Simulation summary

- alpha-aluminum oxide (R-3c, rhombohedral), point defect Fe(Al), charge +1, 2 unpaired electrons: hybrid DFT (HSE06) on-site IFC of Fe (softest axis) 31.4 eV/Å², on-site force constant of Fe along the intermediate principal axis 33.8 eV/Å², largest eigenvalue of the on-site force-constant matrix of Fe 36.8 eV/Å²